Q: What does r2SCAN+D3(BJ)-ATM give for LiHgB2C2 (space group P-3m1) (at 2 GPa)?
A: The density of states within about 0.2 eV of the Fermi level is 0.220 states/eV per atom.

Q: What does PBEsol give for Zn6S2Se3Te (space group Cm) (-1.2% uniaxial strain along [010]) (remark: doubtful)?
A: The hole mass (harmonic mean over directions) is 0.477 m_e.

Task: estimate the MACE-MPA-0 (machine-learned potential) result for PdPtRu3Si5 (space group P4mm, No. 99).
Answer: lowest optical phonon at the zone centre (negative if imaginary) -79.91 cm⁻¹

Q: What does r2SCAN give for LuCs3Br6 (space group Fm-3m, No. 225) (at a pressure of 0.5 GPa) (remark: doubtful)?
A: The hole mass (harmonic mean over directions) is 2.529 m_e.

Task: estimate the PBEsol result for GaCu2Ag (space group F-43m, No. 216).
Answer: density of states within about 0.2 eV of the Fermi level 0.268 states/eV per atom, mean Fermi velocity 12.07 10⁵ m/s, elastic constant C11 131.4 GPa, elastic constant C12 136.6 GPa and elastic constant C44 65.87 GPa

Q: What does EAM (force field) give for MoWTa (space group Fmm2, No. 42) (biaxially strained by -1.6% in the (001) plane)?
A: The volume is 16.1 Å³ per atom.

Task: estimate the LDA result for NbZr2TaSi4 (space group Pmmm, No. 47).
Answer: density of states within about 0.2 eV of the Fermi level 0.489 states/eV per atom

Q: What does GW (G0W0@LDA) give for cubic SrZrO3 (space group Pm-3m) (at 5 GPa, started as Pmmm)?
A: The calculated smallest direct gap is 5.557 eV.